DFT-PBEsol gives orthorhombic RbNaCdTe2 (rubidium sodium cadmium telluride) (Cccm) an electron effective mass of 0.17 m₀.
optB88-vdW gives a nanosheet of rhombohedral PtSe2 (platinum selenide) (R-3m) (5-layer) a calculated Eg (direct) of 0.753 eV.
SevenNet-l3i5 (machine-learned potential) predicts that Mg3ZnO4 (Imm2) has a formation enthalpy of -2.34 eV per atom.
DFT-r2SCAN predicts that tetragonal CdAs2 (cadmium arsenide) (P4_12_12) has a unit-cell parameter a of 5.639 angstrom and a cell parameter along the c axis of 20.72 angstrom.